Simulation summary

When ScInYN3 [P3m1] is calculated with DFT (PBEsol), the elastic stiffness constant C33 is 344.2 GPa, the elastic stiffness constant C44 is 88.24 GPa, the Poisson's ratio from the Hill-averaged bulk and shear moduli is 0.261, the longitudinal wave speed cL in a polycrystal is 7.145 km/s, the polycrystalline transverse sound velocity is 4.062 km/s and the Debye temperature (elastic) is 577.3 K.
In experiments on MgCO3 (R-3c), the C33 is 156 GPa (magnesite, 298 K), the C44 is 54.8 GPa (magnesite), the Poisson's ratio is 0.247 (magnesite), the longitudinal speed of sound is 8.2 km/s (magnesite), the transverse speed of sound is 4.751 km/s (calcite type, 298 K, Hill average of single-crystal stiffnesses, ultrasonic pulse) and the Debye temperature is 746.8 K (single crystal, 298 K, from elastic constants, Hill average from single-crystal elastic constants, ultrasonic pulse). We ran DFT (PBEsol) on magnesite (magnesium carbonate) [No. 167] and found that its elastic stiffness constant C33 is 150.3 GPa, its elastic stiffness constant C44 is 56.17 GPa, its Poisson's ratio from the Hill-averaged bulk and shear moduli is 0.253, its longitudinal wave speed cL in a polycrystal is 8.215 km/s, its polycrystalline transverse sound velocity is 4.724 km/s and its Debye temperature (elastic) is 743.2 K.